First-principles data

Calculations on hcp Ru (112̄4)[11̄00] symmetric tilt grain boundary containing Ge (Ru substitutional site, 1.8 Å off the boundary plane, 1 solute/0.65 nm²) with r²SCAN (remark: this method missed its lab check) yield an E_seg vs. substitutional solute in bulk Ru (E_seg < 0: segregation favored) of -0.26 eV.